Compound	Case	Method	Closest nitrogen–lead distance, charge state -1 [Å]	N dopant offset from the lattice site at q = -1 [Å]
B1 lead selenide	N substitutional on Se	HSE06 hybrid DFT	2.29	0.46